DFT results

Crystal, Symmetry, Method, Cell volume per atom [A^3/atom]
Ca2Pt4SnSi3, #115, r2SCAN meta-GGA, 18
FrAl5S8, #12, r2SCAN meta-GGA, 20
Ra3Ta2VO9, P-3m1, r²SCAN+U, 14
Ag6Al5, Cm, r2SCAN meta-GGA, 16
Rb2NpO2F4, #12, r2SCAN meta-GGA, 18
K2Ca2OsO6, #12, r2SCAN meta-GGA, 16
CsRbBr2, P4/mmm, r²SCAN+rVV10, 44
Zr2Ti4Au3N3, #15, r2SCAN meta-GGA, 14
KSrNbSe4, P21/m, r²SCAN+rVV10, 31
Ra3YbNb2O9, #164, r2SCAN meta-GGA, 15
Tl2Cu2ZrS4, #12, r2SCAN meta-GGA, 21
In8Sn3, #12, r2SCAN meta-GGA, 27
TiMo3B4, #38, r2SCAN meta-GGA, 10
Pb(HF2)F3, #15, r²SCAN+rVV10, 12
Ba2Au4SnBi3, P-4m2, r²SCAN+rVV10, 28
Li2Ca3PuO6, C2/m, r2SCAN meta-GGA, 13